Simulation summary

Calculations on breakdown of Sc(CH3)Cl2 already adsorbed on Al/Sc-terminated Al3Sc(111) into ScCl2* and CH3* with rev-vdW-DF2 yield a Sc-C separation at the saddle point for the dissociating bond of 2.84 Å, an imaginary frequency of the transition state (magnitude, rigid slab) of 136 1/cm, a total net Bader charge of the adsorbed species in the TS geometry of -0.65 e and a zero-point energy correction to the forward activation energy of -0.03 eV.